Q: What does GLLB-SC give for a two-dimensional (2D) nanosheet of ordered InCl0.5Br0.5?
A: The electron band mass is 0.37 mₑ.

Task: estimate the mBJ result for O6 S2 Sn1 [Pa-3].
Answer: electron band mass 0.44 mₑ

Task: estimate the DFT (PBE) result for TaNbO5 [Pm] (+1.2% biaxial strain in the (010) plane) (remark: doubtful).
Answer: electron band mass 0.78 mₑ

Q: What does r2SCAN meta-GGA give for SnGeO4 [Cmmm] (+3% biaxial strain in the (010) plane)?
A: The electron band mass is 0.17 mₑ.

Task: estimate the WC result for a two-dimensional (2D) nanosheet of Bi1 Ge1 Sb1 Te4.
Answer: electron band mass 0.09 mₑ

Task: estimate the DFT-LDA result for ordered Sn0.5Si0.5O2 [P321] (same cell size and shape as GeSiO4).
Answer: electron band mass 0.36 mₑ

Q: What does r2SCAN meta-GGA give for rosiaite (lead metaantimonate) (+2.4% equibiaxial strain in (10-10), other strain components zero)?
A: The electron band mass is 0.40 mₑ.

Q: What does DFT (PBEsol) give for Cd1 Mg2 O4 Zn1 [P4mm]?
A: The electron band mass is 0.24 mₑ.

Task: estimate the SCAN result for a two-dimensional (2D) nanosheet of ordered Zn0.5Hg0.5Br2.
Answer: electron band mass 0.45 mₑ

Task: estimate the DFT (PBE) result for Li2 Nb1 O6 Ta1 [R3] (under uniaxial strain of -1.6% in the [0001] direction) (remark: doubtful).
Answer: electron band mass 1.44 mₑ

Task: estimate the DFT (PBEsol) result for In1 Na1 Te2 [I4/mcm] (pressure: 1 GPa).
Answer: electron band mass 0.20 mₑ

Q: What does DFT (PBE) give for Hf1 O5 W1 [Pmc2_1] (same cell size and shape as TiWO5) (remark: doubtful)?
A: The electron band mass is 3.65 mₑ.

Q: What does LAK give for In1 N4 Sc2 Y1 [P2/m]?
A: The electron band mass is 0.36 mₑ.

Task: estimate the MS2 result for Nb1 O10 Ta2 V1 [Amm2] (pressure: 20 GPa) (remark: doubtful).
Answer: electron band mass 2.24 mₑ

Task: estimate the DFT (PBEsol) result for O6 Pb2 Sn1 Zr1 [P4/mmm] (pressure: 16 GPa) (remark: doubtful).
Answer: electron band mass 0.26 mₑ

Task: estimate the DFT (PBEsol) result for cubic perovskite SnHfO3 (pressure: 3 GPa).
Answer: electron band mass 0.24 mₑ

Task: estimate the DFT (PBEsol) result for Hf2 N4 Si1 [Pm].
Answer: electron band mass 0.49 mₑ

Task: estimate the DFT (PBEsol) result for Ge1 N2 O1 Si1 [P2_1] (+2% equibiaxial strain in (100), other strain components zero).
Answer: electron band mass 0.41 mₑ

Q: What does DFT-LDA give for Al1 La1 Mg1 O4 [I4mm]?
A: The electron band mass is 0.36 mₑ.

Task: estimate the RPBE result for Al2 Ba1 O6 Sn1 [R32].
Answer: electron band mass 0.22 mₑ

Task: estimate the DFT (PBEsol) result for Al1 N3 Sc1 Y1 [C2/m] (remark: doubtful: the gap is so narrow that the bands may be inverted).
Answer: electron band mass 0.29 mₑ

Task: estimate the DFT-LDA result for elemental selenium [P3_121] (remark: doubtful: the gap is so narrow that the bands may be inverted).
Answer: electron band mass 0.05 mₑ

Task: estimate the DFT (PBEsol) result for K1 Rb1 Se3 [Cmc2_1].
Answer: electron band mass 0.54 mₑ

Task: estimate the DFT (PBEsol) result for Al3 Ga1 O12 Zn6 [Cm] ((001) biaxial strain, ε = -1%).
Answer: electron band mass 0.25 mₑ

Q: What does r²SCAN+rVV10 give for Fe1 O4 [C2/c]?
A: The electron band mass is 1.88 mₑ.

Q: What does LAK give for La1 Lu1 O6 Y2 [Pm] (under uniaxial strain of -2% in the [010] direction) (remark: doubtful)?
A: The electron band mass is 1.24 mₑ.

Task: estimate the RPBE result for C1 Pb1 Si1 Te1 [R3m] (pressure: 2 GPa) (remark: doubtful: the gap is so narrow that the bands may be inverted).
Answer: electron band mass 0.30 mₑ

Q: What does DFT (PBE) give for Al1 In2 N5 Sc2 [R3m]?
A: The electron band mass is 0.59 mₑ.

Task: estimate the DFT (PBEsol) result for Ga1 In2 N4 Sc1 [Pm].
Answer: electron band mass 0.17 mₑ

Q: What does PBE+D3(BJ) give for Ga4Se3S [P3m1] (+1.8% shear strain between [11-20] and [0001])?
A: The electron band mass is 0.13 mₑ.

Q: What does r2SCAN meta-GGA give for titanium orthosilicate [P-3m1]?
A: The electron band mass is 1.28 mₑ.

Q: What does r2SCAN meta-GGA give for B3 aluminum monophosphide (under uniaxial strain of +2.4% in the [110] direction) (remark: doubtful: the result may have an error that comes from the set-up or the analysis)?
A: The electron band mass is 0.34 mₑ.